DFT results

formula; case; functional; remark; result
amorphous In-Ga oxide (In:Ga = 2:1); Ga atom (bonded to 5 O at 1.88 to 2.11 Å), defect-free, quenched sample 6; LAK on r²SCAN geometries; "such values missed their lab check; a learned potential made the glass"; ⁷¹Ga QCC (C_Q) -19.5 MHz
a-InGaZnO (In:Ga:Zn = 1:4:1); "Ga atom (bonded to 4 O; 3.84 Å from the defect) at interstitial H (charge -1; as H on metal; nearest metals Ga at 1.8 Å, In at 1.9 Å, Ga at 2.8 Å, Ga at 3.0 Å and Zn at 3.2 Å)"; LAK on r²SCAN geometries; "such values missed their lab check; a learned potential made the glass; usually not the lowest form at this charge"; ⁷¹Ga QCC (C_Q) -11.6 MHz
amorphous Ga-Zn oxide (Ga:Zn = 2:1); "Ga atom (bonded to 4 O; 3.11 Å from the defect) at interstitial H (charge -1; as H on metal; nearest metals Ga at 1.5 Å, Ga at 2.5 Å, Ga at 2.8 Å, Ga at 3.0 Å and Ga at 3.1 Å)"; HSE06 on r²SCAN geometries; "such values missed their lab check; a learned potential made the glass; usually not the lowest form at this charge"; ⁷¹Ga QCC (C_Q) -14.8 MHz
amorphous gallium-zinc oxide (5:1 Ga:Zn); "Ga atom (bonded to 6 O; 3.61 Å from the defect) at an O vacancy with one H 4.0 Å away (charge +1; as H on metal; the missing O was bonded to 3 Ga; the metals nearest to the vacant site are Ga at 1.7 Å, Ga at 2.1 Å, Ga at 2.4 Å, Ga at 3.0 Å and Ga at 3.4 Å)"; HSE06 on r²SCAN geometries; "such values missed their lab check; a learned potential made the glass; includes a lasting rearrangement of the glass"; ⁷¹Ga QCC (C_Q) 19.5 MHz
amorphous Ga-Zn oxide (Ga:Zn = 1:1); "Ga atom (bonded to 4 O; 3.62 Å from the defect) at an O vacancy holding one H (charge -1; as H on metal; the missing O was bonded to 1 Ga and 3 Zn; nearest metals Zn at 1.7 Å, Zn at 1.9 Å, Ga at 2.2 Å, Zn at 2.6 Å and Ga at 3.2 Å)"; r2SCAN; "such values missed their lab check; a learned potential made the glass; metals trap two of the electrons"; "⁷¹Ga QCC (C_Q) 16.9 MHz; asymmetry parameter η of the electric field gradient tensor 0.33"
amorphous indium-gallium oxide (1:2 In:Ga); "Ga atom (bonded to 4 O; 2.93 Å from the defect) at interstitial H (charge -1; as a hydroxyl; nearest metals Ga at 2.5 Å, In at 2.6 Å, Ga at 2.8 Å, In at 2.9 Å and Ga at 2.9 Å)"; HSE06 on r²SCAN geometries; "such values missed their lab check; a learned potential made the glass; metals trap two of the electrons, and in HSE06 such forms are almost never as stable as charge +1; includes a lasting rearrangement of the glass"; ⁷¹Ga QCC (C_Q) 6.2 MHz
amorphous In-Ga-Zn oxide (In:Ga:Zn = 1:1:2); "Ga atom (bonded to 4 O and 1 H; to 5 O without the defect; 2.02 Å from the defect) at an O vacancy with one H 3.1 Å away (charge -1; as H on metal; the missing O was bonded to 1 In, 1 Ga and 2 Zn; the metals nearest to the vacant site are In at 1.7 Å, In at 2.1 Å, Zn at 2.2 Å, Ga at 2.7 Å and Zn at 3.2 Å)"; HSE06 on r²SCAN geometries; "such values missed their lab check; a learned potential made the glass; metals trap two of the electrons, and in HSE06 such forms are almost never as stable as charge +1; includes a lasting rearrangement of the glass"; ⁷¹Ga QCC (C_Q) -30.1 MHz
amorphous gallium-zinc oxide (1:2 Ga:Zn); "Ga atom (bonded to 4 O; 3.97 Å from the defect) at an O vacancy holding one H (charge -1; as H on metal; the missing O was bonded to 4 Zn; nearest metals Zn at 1.8 Å, Zn at 1.8 Å, Zn at 2.0 Å, Zn at 2.2 Å and Ga at 3.1 Å)"; LAK on r²SCAN geometries; "such values missed their lab check; a learned potential made the glass; it may ionize in a larger cell; metals trap two of the electrons, and in HSE06 such forms are almost never as stable as charge +1"; ⁷¹Ga QCC (C_Q) 13.2 MHz
amorphous In-Ga-Zn oxide (In:Ga:Zn = 2:1:1); "Ga atom (bonded to 4 O; 3.95 Å from the defect) at an O vacancy with one H 2.6 Å away (charge -1; as H on metal; the missing O was bonded to 2 In and 2 Zn; the metals nearest to the vacant site are Zn at 1.6 Å, In at 1.9 Å, In at 2.1 Å, Zn at 2.5 Å and Zn at 3.5 Å)"; LAK on r²SCAN geometries; "such values missed their lab check; a learned potential made the glass; metals trap two of the electrons, and in HSE06 such forms are almost never as stable as charge +1"; ⁷¹Ga QCC (C_Q) 17.6 MHz
a-InGaZnO (In:Ga:Zn = 3:2:1); "Ga atom (bonded to 4 O; 3.26 Å from the defect) at an O vacancy (charge +2; the missing O was bonded to 4 In; nearest metals In at 2.3 Å, In at 2.4 Å, In at 2.6 Å, In at 2.7 Å and Ga at 3.3 Å)"; r2SCAN; "such values missed their lab check; a learned potential made the glass; the structure isn't a minimum in HSE06; the sign means little, as η is near 1"; "⁷¹Ga QCC (C_Q) 28.4 MHz; asymmetry parameter η of the electric field gradient tensor 0.91"
reduced-density amorphous InGaZnO₄ (ρ = 5.24 g cm⁻³); "Ga atom (bonded to 4 O; 3.46 Å from the defect) at an O vacancy (charge +2; the missing O was bonded to 1 In, 1 Ga and 1 Zn; nearest metals Zn at 1.8 Å, In at 2.3 Å, Ga at 2.5 Å, Ga at 3.5 Å and In at 4.0 Å)"; r2SCAN; "such values missed their lab check; a learned potential made the glass; includes a lasting rearrangement of the glass"; "⁷¹Ga QCC (C_Q) -17.1 MHz; asymmetry parameter η of the electric field gradient tensor 0.63"
am-Ga₂O₃; "Ga atom (bonded to 5 O; to 4 O without the defect; 3.93 Å from the defect) at an O vacancy (charge +2; the missing O was bonded to 3 Ga; nearest metals Ga at 1.9 Å, Ga at 2.1 Å, Ga at 2.4 Å, Ga at 3.5 Å and Ga at 3.5 Å)"; HSE06 on r²SCAN geometries; "such values missed their lab check; a learned potential made the glass"; ⁷¹Ga QCC (C_Q) 8.4 MHz
amorphous indium-gallium oxide (1:5 In:Ga); "Ga atom (bonded to 5 O; 3.33 Å from the defect) at an O vacancy holding one H (charge -1; as H on metal; the missing O was bonded to 1 In and 2 Ga; nearest metals Ga at 1.4 Å, Ga at 1.6 Å, In at 2.4 Å, Ga at 2.9 Å and Ga at 3.4 Å)"; r2SCAN; "such values missed their lab check; a learned potential made the glass; metals trap two of the electrons, and in HSE06 such forms are almost never as stable as charge +1"; "⁷¹Ga QCC (C_Q) -16.6 MHz; asymmetry parameter η of the electric field gradient tensor 0.41"
a-InGaZnO (In:Ga:Zn = 1:3:2); "Ga atom (bonded to 4 O; to 5 O without the defect; 2.31 Å from the defect) at an O vacancy (charge +2; the missing O was bonded to 3 Ga and 1 Zn; nearest metals Ga at 2.1 Å, Ga at 2.3 Å, Ga at 2.3 Å, Zn at 2.4 Å and Ga at 3.0 Å)"; r2SCAN; "such values missed their lab check; a learned potential made the glass"; "⁷¹Ga QCC (C_Q) 14.4 MHz; asymmetry parameter η of the electric field gradient tensor 0.64"
amorphous indium-gallium oxide (1:1 In:Ga); Ga atom (bonded to 4 O at 1.84 to 1.89 Å), defect-free, melt-quenched sample 5; LAK on r²SCAN geometries; "such values missed their lab check; a learned potential made the glass"; ⁷¹Ga QCC (C_Q) 9.1 MHz
a-InGaZnO (In:Ga:Zn = 1:3:6); "Ga atom (with a share of the trapped electrons; neighbours O at 1.88, 1.88 and 1.95 Å; nearest metal Ga at 2.43 Å; 2.11 Å from the defect) at an O vacancy holding one H (charge -1; as H on metal; the missing O was bonded to 1 Ga and 3 Zn; nearest metals Zn at 1.9 Å, Zn at 2.0 Å, Ga at 2.1 Å, Zn at 2.7 Å and Ga at 2.8 Å)"; r2SCAN; "such values missed their lab check; a learned potential made the glass; metals trap two of the electrons, and in HSE06 such forms are almost never as stable as charge +1; the sign means little, as η is near 1"; "⁷¹Ga QCC (C_Q) 30.0 MHz; asymmetry parameter η of the electric field gradient tensor 0.96"
a-InGaZnO (In:Ga:Zn = 2:3:1); Ga atom (bonded to 5 O at 1.83 to 2.10 Å), defect-free, melt-quenched sample 8; r²SCAN with semicore states; "such values missed their lab check; a learned potential made the glass"; ⁷¹Ga QCC (C_Q) -28.1 MHz
a-InGaZnO (In:Ga:Zn = 1:2:1); "Ga atom (bonded to 4 O; 3.97 Å from the defect) at an O vacancy holding one H (charge -1; as H on metal; the missing O was bonded to 1 In and 2 Ga; nearest metals Ga at 1.9 Å, In at 2.0 Å, Ga at 2.5 Å, Zn at 2.7 Å and In at 3.1 Å)"; r2SCAN; "such values missed their lab check; a learned potential made the glass; metals trap two of the electrons, and in HSE06 such forms are almost never as stable as charge +1; includes a lasting rearrangement of the glass; the sign means little, as η is near 1"; "⁷¹Ga QCC (C_Q) -17.8 MHz; asymmetry parameter η of the electric field gradient tensor 0.94"